Within LAK ΔSCF on r2SCAN geometries, an O atom (neighbours Ga at 1.80 Å (which has 3 O), Zn at 1.94 Å (4 O), Zn at 1.95 Å (4 O); 2.91 Å from the defect) at an O vacancy holding one H (charge +1; as H on metal; the missing O was bonded to 2 Ga and 1 Zn; nearest metals Ga at 1.7 Å, Ga at 1.8 Å, Zn at 3.4 Å, Ga at 3.9 Å and In at 3.9 Å) in low-density amorphous structure of InGaZnO₄ at 5.24 grams per cubic centimetre (remark: not checked against measurements; a learned potential made the glass; without the cell's charged background, about 0.2 eV higher per unit of positive charge) is found to have an O 1s core-level binding energy shift relative to the O average in the defect-free film of -0.35 eV.